Calculated properties

Ru2CaSrO6 in No. 38, +1.6% uniaxial strain along [001] by DFT-PBEsol => longest distance from O to its first shell of neighbours 2.032 Å, mean transverse strain -0.404 %